Computed values

| compound | space group | case | method | result |
|---|---|---|---|---|
| L10 PdPt | P4/mmm, No. 123 | 1 + 1 superlattice | EAM (force field) | V/N 14.7 A^3/atom |
| Mn6InGaC2 | Fm-3m, No. 225 | 1 + 1 superlattice | PET-OMat-S (machine-learned potential) | enthalpy of formation -0.11 eV/atom |
| NaSbSe2 | Pmmn, No. 59 | - | revTPSS | V/N 25.5 A^3/atom |
| BiSbTe3 | - | atomically thin sheet, two layers, parallel, Te over Te | PBE+D3 | interlayer binding energy Eb of the two sheets 0.200 J m⁻² |